Calculated properties

HSEsol gives ordered Cd0.5Hg0.5ClBr (space group Pm, #6) (remark: doubtful: it includes the strain energy of another functional's geometry) a ΔE relative to the P21/m ordered structure (0% unlike pairs) of 0.410 meV/atom.